When Y3Ru2Au (space group P4/mmm) is calculated with HSE06, the formation energy is -0.64 eV/atom.
When MgZn2S2Te (space group P3m1) is calculated with PBEsol on HSE06 bands + spin-orbit coupling, the electron mobility at 300 K (mean over directions) is 349.8 cm²/(V s), the electron mobility at 300 K (in the basal plane) is 355.4 cm²/(V s), the electron mobility at 300 K (along c) is 338.7 cm²/(V s), the hole mobility at 300 K (mean over directions) is 87.55 cm²/(V s), the hole mobility at 300 K (in the basal plane) is 131.1 cm²/(V s) and the hole mobility at 300 K (along c) is 0.519 cm²/(V s).
We ran MACE-MPA-0 (machine-learned potential) on HfMn2Cu2Zn (space group Imm2) and found that its formation energy is -0.04 eV/atom.
We ran evGW0@r2SCAN on PdMgF6 (space group R-3) (on the lattice of PdZnF6) and found that its calculated smallest direct gap is 6.281 eV.
We ran PBEsol on Mg3SnTe4 (space group P4/mmm) and found that its lowest optical phonon at the zone centre (negative if imaginary) is 36.68 cm⁻¹.
We ran r2SCAN on Ca2PtAuN (space group P4/mmm) (on the lattice of Ca2NiAuN) and found that its density of states within about 0.2 eV of the Fermi level is 0.290 states/eV per atom, its Drude plasma energy (mean over directions) is 5.157 eV, its Drude plasma energy (in the basal plane) is 4.235 eV, its Drude plasma energy (along c) is 6.628 eV, its resistivity times mean free path, ρλ (mean over directions) is 14.46 10⁻¹⁶ Ω m² and its resistivity times mean free path, ρλ (in the basal plane) is 21.04 10⁻¹⁶ Ω m².
When ordered PbSe0.8Te0.2 (space group R-3m) is calculated with optB88-vdW (remark: doubtful), the mean electron effective mass is 0.13 m_e.
We ran GFN1-xTB (tight binding) on ordered In0.5Al0.5P (space group P-4m2) (at 0.5 GPa) (remark: without LO-TO splitting) and found that its highest zone-center phonon frequency is 381 cm-1.
We ran PBEsol on KSbS2 (space group C2/c) (-1.5% uniaxial strain along [010]) and found that its volume is 28.4 Å³/atom.
When Pt5Cu (space group Cmmm) is calculated with PBEsol, the density of states within about 0.2 eV of the Fermi level is 1.017 states/eV per atom, the shear modulus (Hill average) is 88.64 GPa, the Young's modulus (Hill average) is 239.7 GPa, the Poisson's ratio (Hill average) is 0.352, the longitudinal speed of sound in a polycrystal is 4.417 km/s and the transverse speed of sound in a polycrystal is 2.112 km/s.
Experimentally, MgSe (phase not stated) has a cohesive energy of 662 kJ/mol, or 3.43 eV per atom (heats of formation). We ran AFQMC on B4 MgSe and found that its cohesive energy is 3.596 eV/atom.
When HfSn2S4Se2 (space group Cm) is calculated with optB88-vdW, the calculated band gap is 0.38 eV.